Simulation summary

[hybrid DFT (HSE06)] (1 0 0) lithium vanadyl phosphate surface (space group Pnma, no. 62), outermost layer O, subsurface O2P, from the bulk band edges: ionisation energy = 7.6 eV
[DFT (r2SCAN)] Ca5P3F (space group P63/mcm), (0001) surface, ending in half a plane of Ca2F over Ca3P3, from the bulk band edges: ionisation energy = 2.1 eV
[hybrid DFT (HSE06)] (1 0 0) In2IrO6 surface (space group P42/mnm, no. 136), outermost layer O, subsurface 2 O, from the bulk band edges: ionisation energy = 8.6 eV
[DFT (r2SCAN)] (0 1 0) strontium thioaluminate surface (space group Fddd, no. 70), outermost layer S, subsurface Al, from the bulk band edges: ionisation energy = 7.3 eV
[hybrid DFT (HSE06)] (11-20) magnesium zirconate surface (space group R3c, no. 161), outermost layer O, subsurface 2 O, from the bulk band edges: ionisation energy = 8.3 eV
[DFT (r2SCAN)] (10-11) niobium(III) oxide surface (space group R-3, no. 148), outermost layer O, subsurface O and 2 Nb, from the bulk band edges: ionisation energy = 3.9 eV
[DFT (r2SCAN)] (1 1 -1) Cu2Ga2Se3S surface (space group C2, no. 5), outermost layer GaSe2, subsurface Cu, from the bulk band edges: ionisation energy = 5.1 eV
[hybrid DFT (HSE06)] BaSc2Si3O10 (space group P21/m), (001) surface, ending in 2 O (out of BaO2) over Ba (out of BaO2) and Si2O2, from the bulk band edges: ionisation energy = 7.6 eV
[hybrid DFT (HSE06)] (0 0 1) double perovskite Ca2MnWO6 surface, outermost layer a half-occupied layer of Ca, subsurface O, O, O, MnW, O, O, O, 2 Ca and O, from the bulk band edges: ionisation energy = 3.8 eV
[hybrid DFT (HSE06)] (0 1 0) Sr3PdIrO6 surface (space group C2/c, no. 15), outermost layer Sr2O2, subsurface Sr, from the bulk band edges: ionisation energy = 3.3 eV
[hybrid DFT (HSE06)] (01-12) GdCuO2 surface (space group R-3m, no. 166), outermost layer O, subsurface GdCu, from the bulk band edges: ionisation energy = 5.3 eV
[DFT (r2SCAN)] (01-18) Zn2SeS surface (space group R3m, no. 160), outermost layer Zn2SeS, subsurface Zn2SeS, from the bulk band edges: ionisation energy = 6.0 eV
[DFT (r2SCAN)] (0 0 1) palladium sulfate surface (space group C2/c, no. 15), outermost layer a half-occupied layer of Pd, subsurface O, from the bulk band edges: ionisation energy = 7.4 eV
[r2SCAN+U+rVV10] (1 0 0) chromium(II) bromide surface (space group C2/m, no. 12), outermost layer Br, subsurface Cr, from the bulk band edges: ionisation energy = 6.0 eV
[hybrid DFT (HSE06)] (0 1 0) Ca2ScGaTe5 surface (space group Cmc21, no. 36), outermost layer ScTe, subsurface Te, from the bulk band edges: ionisation energy = 5.4 eV
[r2SCAN+rVV10] (1 0 0) Ca5Sn2As6 surface (space group Pbam, no. 55), outermost layer a half-occupied layer of Ca, subsurface As, from the bulk band edges: ionisation energy = 3.2 eV